Computed values

r2SCAN gives WTa7 [C2/m] a density of 16.92 g/cm³, a mean distance to the nearest neighbour of 2.802 Å, a lattice constant a of 9.876 Å, a lattice constant b of 4.642 Å, a lattice constant c of 6.595 Å and a β of the conventional cell of 109.7 °. PBEsol predicts that Al2TeSe2 [P1] (remark: doubtful) has a mean electron effective mass of 0.40 electron masses. v2-sregTM predicts that CuBS2 [P21] (+1.5% uniaxial strain along [001], other dimensions held) (remark: doubtful) has a mean electron effective mass of 1.04 electron masses. rev-vdW-DF2 predicts that trigonal Se [P3121] (remark: doubtful: it relaxed to a cell whose proportions differ from the given one's by over 8%) has a hole mass (harmonic mean over directions) of 0.248 m_e. As measured, Se (P3121) has a hole mass of 1.4 m_e (trigonal, density-of-states).